Calculated properties

Cl_O in a-InGaZnO$_{4}$, fourfold-coordinated O site, originally 1.97 Å from Zn, 2.01 Å from Ga, 2.11 and 2.54 Å from two In | HSE06 (relaxed in HSE06) (remark: a learned potential made the glass; not checked against measurements; one site in one model) | Fermi level, counted upwards from the conduction band minimum, at which the ion takes two electrons and parts into a neutral O vacancy and a distant ion (charge +1): 0.11 eV
amorphous gallium zinc oxide (5:1 Ga:Zn) with one O replaced by F, averaged across sites | DD-PBE0 (remark: a learned potential made the glass; not checked against measurements) | Fermi level, counted upwards from the conduction band minimum, at which the ion takes two electrons and parts into a neutral O vacancy and a distant ion (charge +1): -0.60 eV